Computed values

Q: What does DFT (r2SCAN) give for NbWCo2 (space group R3m)?
A: The theoretical density is 12.11 g/cm3, the E_hull (compound itself excluded from the hull) is 57 meV per atom, the E_coh per atom is 5.97 eV per atom and the density of states at the Fermi level is 0.77 per eV per atom.